Simulation summary

BLYP gives triclinic Ga4Se2Te3S in #1 (remark: doubtful: it includes the strain energy of another functional's geometry) a ΔH_mix relative to Ga2SeTe2 (Imm2) and Ga2SeS2 (Imm2) of 16.37 meV atom⁻¹.